{"formula": "ZrSSe", "sg": "Cm", "xc": "DFT (LDA)", "remark": "doubtful: it includes the strain energy of another functional's geometry", "enthalpy of formation [eV atom⁻¹]": -1.57}
{"formula": "ScInAl₂N₄", "sg": "Pm", "xc": "DFT-r2SCAN", "remark": "doubtful: it includes the strain energy of another functional's geometry", "enthalpy of formation [eV atom⁻¹]": -1.24}
{"formula": "Mg3SbAs", "sg": "C2/m", "xc": "PET-MAD-S 1.6 (machine-learned potential)", "enthalpy of formation [eV atom⁻¹]": -0.61}
{"formula": "HfZr2SnO8", "sg": "I-4", "xc": "SevenNet-l3i5 (machine-learned potential)", "enthalpy of formation [eV atom⁻¹]": -2.91}
{"formula": "HfTiN₂", "sg": "P3̄m1", "xc": "MACE-MPA-0 (machine-learned potential)", "enthalpy of formation [eV atom⁻¹]": -1.47}
{"formula": "MgZnO₂", "sg": "P3m1", "xc": "BLYP", "remark": "doubtful: it includes the strain energy of another functional's geometry", "enthalpy of formation [eV atom⁻¹]": -2.26}
{"formula": "Sb₈SeSTe₁₀", "sg": "P1̄", "xc": "SCAN", "remark": "doubtful: it includes the strain energy of another functional's geometry", "enthalpy of formation [eV atom⁻¹]": -0.11}
{"formula": "Zr₂TiGeO₈", "sg": "Pmmm", "xc": "DFT-PBEsol", "remark": "doubtful: it includes the strain energy of another functional's geometry", "enthalpy of formation [eV atom⁻¹]": -2.89}